Calculated properties

crystal; space group; method; mean separation ⟨d⟩ between manganese and its 6 closest neighbors [angstrom]; mean separation ⟨d⟩ between cadmium and its 6 closest neighbors [angstrom]
Fr2MnCdBrCl5; Cm; hybrid DFT (HSE06); 2.586; 2.661